First-principles data

Compound; Space group; System; Method; Remark; Energy relative to the P-43m order [meV/atom]
orthorhombic ScB3N4; Amm2, #38; ordered variant in Ima2; HSE06; doubtful: a label or description may not fit the structure that was computed; -224.7